Simulation summary

HgCd6Te7(14-50) slab in R3; r²SCAN+rVV10; surface energy: 0.36 J/m2
Li2CuO2 (lithium cuprate) in Immm, (100) slab; r²SCAN+U; surface energy: 0.72 J/m2
YZrRe4(21-30) slab in P63mc; r²SCAN; surface energy: 2.66 J/m2
TaGa3 in P6/mmm, (11-20) surface; r²SCAN; surface energy: 1.10 J/m2